DFT results

At the r2SCAN level, Ba$_2$PuO$_6$ (C2/m) shows a ΔE$_{hull}$ of 111 meV per atom, an energy of cohesion of 5.31 eV per atom, a ρ of 6.46 g/cm3 and a formation energy per atom including spin-orbit coupling of -2.700 eV per atom.
According to r2SCAN, Cu2ScS3 (Cmmm) has a Cu–S nearest-neighbor distance of 2.29 Å and a Sc–S nearest-neighbor distance of 2.53 Å.